{"compound": "Cd4Te5Zn", "space_group": "Imm2, #44", "method": "bond-order (force field)", "remark": "without LO-TO splitting", "highest-frequency Γ mode without LO–TO splitting [cm^-1]": 230}
{"compound": "Ti2MoSi6", "space_group": "C222", "method": "PBEsol", "density of electronic states g(E) within roughly 0.2 eV on either side of the Fermi level [states/eV per atom]": 0.290}
{"compound": "As3GaIn3P", "space_group": "R3m, #160", "method": "PBEsol", "unit cell dimension a [Å]": 4.193, "lattice constant c [Å]": 41.26}
{"compound": "Au2BiInSb2", "space_group": "R3m, #160", "system": "(11-20) surface plane, 4.6 Å thick layer", "method": "PET-OMat-S (machine-learned potential)", "surface energy [J/m²]": 0.25}
{"compound": "KSrNbPO6", "space_group": "F-43m", "system": "neutral H interstitial, 40-atom cell", "method": "PBEsol", "density of electronic states g(E) within roughly 0.4 eV on either side of the Fermi level [states/eV per atom]": 0.315}
{"compound": "AgAl5", "space_group": "C2/m, #12", "system": "(100) surface plane, 14.1 Å thick layer", "method": "PBE", "mean nearest-neighbour distance [Å]": 2.841, "vertical distance between the film's topmost and bottommost nuclei [Å]": 11.89, "minimum distance between any two atoms [Å]": 2.835}
{"compound": "NiSiV", "space_group": "F-43m, #216", "system": "(110) surface plane, 3.8 Å thick layer", "method": "PBE", "net magnetization [μB per atom]": 0.33}
{"compound": "Mn3Ir", "space_group": "P63/mmc", "method": "MACE-MPA-0 (machine-learned potential)", "average volume per atom [A^3/atom]": 11.8}